DFT results

Q: What does r²SCAN+rVV10 give for Cs2KTl3Cl6 (space group No. 12)?
A: The m*_h,b is 1.1 m₀ and the hole eff. mass (c direction) is 2.1 m₀.

Task: estimate the r²SCAN+rVV10 result for Y6SnTe3Se2 (space group No. 12).
Answer: calculated electronic band gap E_g with SOC included 0.00 eV

Task: estimate the r2SCAN result for Ni15Cu4Ge (space group No. 123).
Answer: D(E_F) 0.74 per eV per atom

Task: estimate the r²SCAN+U result for BaPuV2O8 (space group No. 12).
Answer: magnitude of the Pu spin magnetic moment with spin-orbit coupling 3.35 μ_B and spin contribution to the total magnetic moment with SOC 3.84 μB per formula unit

Q: What does r2SCAN give for Y2MgRu (space group No. 123)?
A: The calculated VBM–CBM gap is 0.00 eV.

Q: What does r²SCAN+rVV10 give for Cs2BaI4 (space group No. 12)?
A: The average Cs Bader charge is 0.82 e, the average Ba Bader charge is 1.50 e and the average I Bader charge is -0.79 e.

Task: estimate the r2SCAN result for La3Zn2 (space group I4/mmm).
Answer: minimum La–Zn interatomic distance 3.20 Å

Q: What does r²SCAN shifted to the HSE06 gap give for AgInNpS4 (space group No. 74)?
A: The refractive index extrapolated to infinite wavelength is 2.54, the electronic contribution to the dielectric constant is 6.44, the n(589 nm) is 2.78, the birefringence Δn at long wavelengths is 0.117, the birefringence at 589 nm is 0.187 and the direct optical absorption onset E_onset at 1 μm⁻¹ is 2.26 eV.

Q: What does r²SCAN+U+rVV10 shifted to the HSE06 gap give for Hg3MoTe2F6 (space group No. 12)?
A: The refractive index extrapolated to infinite wavelength is 2.40, the electronic contribution to the dielectric constant is 5.77, the n(589 nm) is 2.63, the birefringence Δn at long wavelengths is 0.243, the birefringence at 589 nm is 0.312 and the direct optical absorption onset E_onset at 1 μm⁻¹ is 2.53 eV.

Q: What does HSE06 give for NbSiTe (space group No. 129)?
A: The calculated electronic band gap E_g with SOC included is 0.00 eV.

Task: estimate the r²SCAN+rVV10 result for C13H10Cl2N2PtS (space group No. 2).
Answer: splitting of the top two valence bands 0.00 eV

Q: What does r²SCAN+rVV10 give for C13H8Cu2N3O4 (space group Cc)?
A: The elastic constant C46 is 12.3 GPa.